Formula; Case; Theory; Remark; Result
amorphous SiO2 with 4.1 OH per nm²; reaction O-H* + SiMe3(NHSiMe3) → O-SiMe2(NHSiMe3)* + CH4 (first ligand exchange), 1.45 nm² cell; HSE06-D3(BJ)//r2SCAN+rVV10 with a ωB97M-V cluster correction; "r2SCAN+rVV10 missed its lab check on barriers; one patch of a glass that a learned potential made"; "activation barrier (from the adsorbed state) 1.67 eV; transition-state energy (relative to the separated reactants) 0.42 eV; reverse barrier (from the adsorbed products) 2.65 eV; overall barrier (largest rise from any state to a later one, desorption included) 1.67 eV"
Si(100)-(2×1), with one OH and one H on each dimer, and every OH on the same side of the row; reaction OH* + aniline → NHPh* + H2O, 1.18 nm² cell; ωB97M-V//r2SCAN+rVV10; r2SCAN+rVV10 missed its lab check on barriers; "activation barrier (from the adsorbed state) 1.52 eV; transition-state energy (relative to the separated reactants) 0.74 eV"